Simulation summary

methylated amorphous SiO2 with 2.8 × 10¹⁴ Si-CH3/cm² and 1.4 × 10¹⁴ OH/cm² (SiOCH model), reaction O-H* + Ru(PhEt)(Et-chd) → O-Ru(PhEt)(Et-chd·H)* (Ru(PhEt)(Et-chd) = (1-ethyl-1,4-cyclohexadiene)(ethylbenzene)ruthenium), 1.45 nm² cell; ωB97M-V//r2SCAN+rVV10 (remark: r2SCAN+rVV10 missed its lab check on barriers; a lower path may exist; one patch of a glass that a learned potential made; the slab may have a lower form); activation barrier (from the adsorbed state): 1.40 eV; transition-state energy (relative to the separated reactants): 0.37 eV
Si(100)-(2×1) slab fully F-capped at the dimers, one F per dimer atom, etch step (*Si)2(*SiF)SiF → the surface without it + SiF2(g) (SiF2 leaving, with its neighbour's F), 1.18 nm² cell; HSE06-D3(BJ)//r2SCAN+rVV10 (remark: r2SCAN+rVV10 missed its lab check on barriers; for the first to leave a perfect terrace; the products lie above the transition state; the saddle covers only part of the step); activation barrier: 2.04 eV